Mg₂PbN [R3̄m] was studied in r2SCAN, where its root-mean-square Fermi velocity equals 8.80 10⁵ m/s, its plasma frequency along a equals 6.91 eV, its plasma frequency along b equals 6.91 eV and its plasma frequency along c equals 1.47 eV.

B2 NiGa [Pm-3m] was studied in r2SCAN, where its root-mean-square Fermi velocity equals 7.90 10⁵ m/s, its plasma frequency along a equals 7.42 eV, its plasma frequency along b equals 7.42 eV and its plasma frequency along c equals 7.42 eV.